Calculated properties

Calculations on Cs₂CdH₄ (I4/mmm, tetragonal) with hybrid DFT (HSE06) yield a theoretical band gap of 2.69 eV.

Calculations on HgV₂TeO₈ (P4̄, tetragonal) with DFT (r2SCAN) yield a formation energy of -1.74 eV/atom.

With DFT (PBEsol), we obtain for Th₄Si₃Te₂ (P3̄m1, trigonal) a volume of 26.3 Å³/atom.

Calculations on Sr₂AcN₂Cl (P3̄m1, trigonal) with DFT (r2SCAN) yield an electronic permittivity of 5.33, a lowest optical vibration at Γ of -9 cm⁻¹ and a highest vibration at Γ, with the longitudinal shift of 453 cm⁻¹.